Q: What does r²SCAN give for an In dangling bond (backed by two As and one O) with Si in place of the In near the interface of HfO2 on In-terminated InAs(001) (0.2 Å into the InAs from interface 1, the upper cation-terminated (001) face of InAs against HfO2) (remark: one site in one model; one charge is only metastable; a nearby site is lower; a lower state of another sort isn't counted; its depth differs with its charge; the same calculation in HSE06 missed its lab check)?
A: The (+2/+1) charge transition level above the VBM of InAs is -0.85 eV.